DFT results

- WSSe (P-6m2, no. 187), Br substitutional on Se (site 2 of 2), site fraction 1/16: LDA (remark: doubtful: it includes the strain energy of another functional's geometry) energy of substitution 0.55 eV
- NiTiSi4 (R-3m, no. 166), (11-20)-oriented surface, 7.3 Å thick: PBE density of states N(E) averaged over approximately E_F ± 0.2 eV 0.478 states/eV per atom
- Ti4Si3Ge (Fmmm), Ga substituting for Ge, 1 in 4: PBE density of states N(E) averaged over approximately E_F ± 0.4 eV 0.630 states/eV per atom
- Pb2Sn2MgSe3Te2 (Cm, no. 8): PBEsol (remark: doubtful: it includes the strain energy of another functional's geometry) MgPb4Se3Te2–MgSn4Se3Te2 mixing energy (Cm endmembers as reference) 2.391 meV/atom
- ordered InSb0.5As0.5 (P-4m2, no. 115), Mg substitutional on In, site fraction 1/16: PBEsol lattice parameter a 4.433 Å, unit-cell parameter c 6.347 Å, mean distance between the dopant and its 4 nearest neighbours 2.695 Å, relative change in mean atomic volume -0.590 %
- Ru2ThGe2 (I4/mmm, no. 139), (100)-oriented surface, 4.2 Å thick: PBEsol density of states N(E) averaged over approximately E_F ± 0.2 eV 0.867 states/eV per atom
- Ga2In6PAs7 (Pm, no. 6), Te substitutional on As (site 2 of 7), site fraction 1/14: LDA theoretical E_gap (HOMO-LUMO) 0.000 eV
- IrPt2Ni5Si8 (Pm), neutral Pt-on-Ni antisite (site 4 of 5), 32-atom cell, from the pure elements: r2SCAN formation enthalpy -0.41 eV